Crystal	Space group	Method	Result
MnPtAuZn	No. 99	r²SCAN	nearest neighbours (Pt–Zn) 2.66 Å; nearest neighbours (Mn–Pt) 2.69 Å; nearest neighbours (Au–Zn) 2.78 Å
Rb3HClF	P21/m	HSE	theoretical least direct gap 4.65 eV; theoretical band gap with spin-orbit coupling 4.53 eV